Within HSE, ordered LaAgSi0.5Sn0.5 (space group P3m1, no. 156) is found to have a calculated electronic band gap of 0.00 eV.
Ir2CuZn (space group P4mm, no. 99) (-0.75% uniaxial strain along [100]) was studied in r²SCAN, where its lowest optical phonon frequency at Γ (imaginary shown as negative) equals 107.7 cm-1.